{"compound": "Ca3S2Se", "space_group": "P-3m1", "method": "AM05", "electron effective mass m* [m_e]": 0.39}